Simulation summary

r2SCAN gives tetragonal La3Cu2 (#139) a mass density of 6.67 g/cm3, a decomposition energy ΔEd (compound minus competing phases) of 43 meV per atom, an atomization energy per atom of 4.01 eV/atom and a density of states at the Fermi level of 0.89 per eV per atom.
r2SCAN gives rhombohedral Mo4Ru (#166) a root-mean-square Fermi speed ⟨v_F²⟩^(1/2) of 4.85 10⁵ m/s, a ħω_p,a of 6.33 eV, an intraband plasma frequency for b-axis polarisation of 6.33 eV and an intraband plasma frequency for c-axis polarisation of 6.63 eV.
anisotropic Eliashberg theory in r2SCAN gives rhombohedral Nb2VC2 (#166) an anisotropic Eliashberg Tc (r2SCAN) of 0.4 K.
PBEsol, from the optical spectrum predicts that orthorhombic Sc4CP2 (#55) (wavelength: 633, thickness: 10) has a Drude plasma frequency of 2.53 eV.